* Ni$_{6}$Pd$_{6}$CoFeV$_{2}$ (#121): rSCAN calculated band gap 0.0 eV
* GeC$_{7}$ (#215): DFT (PBEsol) calculated band gap 2.6 eV
* ordered In$_{0.2}$Ga$_{0.8}$As (#44), (100) facet, d$_{slab}$ = 4.1 Å: DFT (PBE) calculated band gap 1.5 eV; vs lab value: In0.2Ga0.8As (alloy, F-43m): band gap = 1.13 eV (film, 300 K, direct; epitaxial single crystal on (100) GaAs, n = 1e17-1e18 cm-3, electroreflectance)
* W2HfMoS4Se4 (Pm): DFT (LDA) calculated band gap 0.0 eV
* PtSeTe (#156), two-dimensional structure, 5-layer slab: optB88-vdW calculated band gap 0.0 eV
* NiIr$_{2}$Si$_{6}$ (#139), (100) facet, d$_{slab}$ = 3.9 Å: vdW-DF-cx calculated band gap 0.0 eV
* CsKNaAlH6 (F-43m): DFT (PBEsol) calculated band gap 2.1 eV
* HgCdBeSe$_{3}$ (#156): hybrid DFT (HSE06) calculated band gap 1.2 eV